Calculated properties

| formula | symmetry | method | remark | theoretical band gap Eg [eV] |
|---|---|---|---|---|
| Ho2ReO5 | I4/m | HSE06 | 4f levels left out | 1.96 |